First-principles data

formula, symmetry, functional, remark, net magnetic moment [μB per atom]
CdI2-type VCl2, P-3m1, PBE+D3, in its own antiferromagnetic order, 0.00